DFT (r2SCAN) gives MAB phase Mo2AlB2 (Cmmm) a unscreened plasma energy of free electrons of 4.95 eV, a least unscreened plasma energy over polarisations of 2.85 eV, a lowest plasmon of 23.15 eV, a sunlight absorbed by an opaque piece of 48 %, a daylight through a 10 nm film of 26 % and a width of hyperbolic range of 0.45 eV.
DFT (r2SCAN) gives Bi2IrZr6 (No. 189) a unscreened plasma energy of free electrons of 3.31 eV, a least unscreened plasma energy over polarisations of 2.02 eV, a lowest plasmon of 16.29 eV, a sunlight absorbed by an opaque piece of 45 %, a daylight through a 10 nm film of 23 % and a width of hyperbolic range of 0.00 eV.
DFT (r2SCAN) predicts that Nb2VRh9 (P4/mmm) has a unscreened plasma energy of free electrons of 5.29 eV, a least unscreened plasma energy over polarisations of 4.97 eV, a lowest plasmon of 9.65 eV, a sunlight absorbed by an opaque piece of 32 %, a daylight through a 10 nm film of 7 % and a width of hyperbolic range of 0.00 eV.
DFT (r2SCAN) predicts that Li3Pd4Ga2 (P-3m1) has a unscreened plasma energy of free electrons of 6.07 eV, a least unscreened plasma energy over polarisations of 5.31 eV, a plasmonic quality −ε1/ε2 at 633 nm of 1.1, a sunlight absorbed by an opaque piece of 30 %, a daylight through a 10 nm film of 39 % and a width of hyperbolic range of 0.00 eV.
DFT (r2SCAN) predicts that Ca3Ge4Pt2 (No. 12) has a unscreened plasma energy of free electrons of 3.23 eV, a least unscreened plasma energy over polarisations of 2.58 eV, a lowest plasmon of 13.78 eV, a plasmonic quality −ε1/ε2 at 633 nm of 0.16, a sunlight absorbed by an opaque piece of 48 % and a daylight through a 10 nm film of 34 %.
DFT (r2SCAN) gives Ga4IrRh2Sr (No. 166) a unscreened plasma energy of free electrons of 3.95 eV, a least unscreened plasma energy over polarisations of 1.41 eV, a lowest plasmon of 15.95 eV, a sunlight absorbed by an opaque piece of 47 %, a daylight through a 10 nm film of 29 % and a width of hyperbolic range of 0.00 eV.
DFT (r2SCAN) predicts that In7Sr2Zn (No. 115) has a unscreened plasma energy of free electrons of 4.58 eV, a least unscreened plasma energy over polarisations of 2.47 eV, a lowest plasmon of 10.97 eV, a sunlight absorbed by an opaque piece of 37 %, a daylight through a 10 nm film of 15 % and a width of hyperbolic range of 0.15 eV.
DFT (r2SCAN) gives HfN2Ti (No. 141) a unscreened plasma energy of free electrons of 7.34 eV, a least unscreened plasma energy over polarisations of 6.18 eV, a lowest plasmon of 15.71 eV, a plasmonic quality −ε1/ε2 at 633 nm of 4.5, a sunlight absorbed by an opaque piece of 22 % and a daylight through a 10 nm film of 70 %.
DFT (r2SCAN) gives AlAu2Sc2 (No. 127) a unscreened plasma energy of free electrons of 4.20 eV, a least unscreened plasma energy over polarisations of 3.22 eV, a lowest plasmon of 12.64 eV, a plasmonic quality −ε1/ε2 at 633 nm of 0.21, a sunlight absorbed by an opaque piece of 38 % and a daylight through a 10 nm film of 27 %.
DFT (r2SCAN) predicts that Ir2Pt3Rh4 (No. 12) has a unscreened plasma energy of free electrons of 6.95 eV, a least unscreened plasma energy over polarisations of 6.46 eV, a plasmonic quality −ε1/ε2 at 633 nm of 1.0, a sunlight absorbed by an opaque piece of 18 %, a daylight through a 10 nm film of 11 % and a width of hyperbolic range of 0.00 eV.
DFT (r2SCAN) gives Fe2P2Zr (No. 139) a unscreened plasma energy of free electrons of 3.65 eV, a least unscreened plasma energy over polarisations of 3.47 eV, a lowest plasmon of 22.15 eV, a sunlight absorbed by an opaque piece of 47 %, a daylight through a 10 nm film of 30 % and a width of hyperbolic range of 0.00 eV.
DFT (r2SCAN) gives Zr3Al2 (P42/mnm) a unscreened plasma energy of free electrons of 2.71 eV, a least unscreened plasma energy over polarisations of 2.13 eV, a lowest plasmon of 16.23 eV, a sunlight absorbed by an opaque piece of 46 %, a daylight through a 10 nm film of 32 % and a width of hyperbolic range of 0.00 eV.
DFT (r2SCAN) predicts that CaPt2Sn2 (No. 11) has a unscreened plasma energy of free electrons of 4.39 eV, a least unscreened plasma energy over polarisations of 3.16 eV, a lowest plasmon of 12.28 eV, a plasmonic quality −ε1/ε2 at 633 nm of 0.72, a sunlight absorbed by an opaque piece of 35 % and a daylight through a 10 nm film of 32 %.
DFT (r2SCAN) predicts that AlTiZnZr (No. 99) has a unscreened plasma energy of free electrons of 3.83 eV, a least unscreened plasma energy over polarisations of 2.54 eV, a lowest plasmon of 15.94 eV, a plasmonic quality −ε1/ε2 at 633 nm of 0.04, a sunlight absorbed by an opaque piece of 42 % and a daylight through a 10 nm film of 26 %.
r²SCAN+rVV10 predicts that As4La5S (No. 71) has a unscreened plasma energy of free electrons of 2.98 eV, a least unscreened plasma energy over polarisations of 2.86 eV, a lowest plasmon of 0.94 eV, a width of clear window above plasmon of 0.40 eV, a sunlight absorbed by an opaque piece of 67 % and a daylight through a 10 nm film of 48 %.
DFT (r2SCAN) predicts that Au2Ca2GaMg3 (No. 8) has a unscreened plasma energy of free electrons of 4.27 eV, a least unscreened plasma energy over polarisations of 3.40 eV, a lowest plasmon of 10.69 eV, a plasmonic quality −ε1/ε2 at 633 nm of 0.45, a sunlight absorbed by an opaque piece of 32 % and a daylight through a 10 nm film of 28 %.
DFT (r2SCAN) predicts that LaRuSi3 (No. 107) has a unscreened plasma energy of free electrons of 4.28 eV, a least unscreened plasma energy over polarisations of 3.84 eV, a lowest plasmon of 15.73 eV, a plasmonic quality −ε1/ε2 at 633 nm of 0.08, a sunlight absorbed by an opaque piece of 43 % and a daylight through a 10 nm film of 22 %.
DFT (r2SCAN) gives Ge2PRu3Sc3 (No. 189) a unscreened plasma energy of free electrons of 3.95 eV, a least unscreened plasma energy over polarisations of 1.00 eV, a lowest plasmon of 19.02 eV, a sunlight absorbed by an opaque piece of 47 %, a daylight through a 10 nm film of 24 % and a width of hyperbolic range of 0.70 eV.
DFT (r2SCAN) gives Rh2CrSi (I4/mmm) a unscreened plasma energy of free electrons of 2.70 eV, a least unscreened plasma energy over polarisations of 2.18 eV, a lowest plasmon of 17.41 eV, a sunlight absorbed by an opaque piece of 42 %, a daylight through a 10 nm film of 10 % and a width of hyperbolic range of 0.00 eV.
DFT (r2SCAN) predicts that Al12La4Pd (No. 229) has a unscreened plasma energy of free electrons of 2.99 eV, a lowest plasmon of 14.01 eV, a plasmonic quality −ε1/ε2 at 633 nm of 0.06, a sunlight absorbed by an opaque piece of 37 %, a daylight through a 10 nm film of 15 % and a mean interband ε2 from 800 to 2500 nm of 44.
DFT (r2SCAN) gives Au3SiY4 (No. 25) a unscreened plasma energy of free electrons of 2.96 eV, a least unscreened plasma energy over polarisations of 1.31 eV, a lowest plasmon of 13.21 eV, a plasmonic quality −ε1/ε2 at 633 nm of 0.33, a sunlight absorbed by an opaque piece of 44 % and a daylight through a 10 nm film of 35 %.
DFT (r2SCAN) gives Co4GaTi3 (No. 166) a unscreened plasma energy of free electrons of 2.47 eV, a least unscreened plasma energy over polarisations of 2.35 eV, a lowest plasmon of 16.02 eV, a sunlight absorbed by an opaque piece of 48 %, a daylight through a 10 nm film of 14 % and a width of hyperbolic range of 0.00 eV.
r²SCAN+rVV10 predicts that As3PtSr2 (No. 69) has a unscreened plasma energy of free electrons of 3.13 eV, a least unscreened plasma energy over polarisations of 1.41 eV, a lowest plasmon of 13.43 eV, a sunlight absorbed by an opaque piece of 58 %, a daylight through a 10 nm film of 28 % and a width of hyperbolic range of 0.00 eV.
DFT (r2SCAN) gives Al5AuRh4 (No. 123) a unscreened plasma energy of free electrons of 5.09 eV, a lowest plasmon of 19.39 eV, a plasmonic quality −ε1/ε2 at 633 nm of 0.55, a sunlight absorbed by an opaque piece of 40 %, a daylight through a 10 nm film of 36 % and a width of hyperbolic range of 0.00 eV.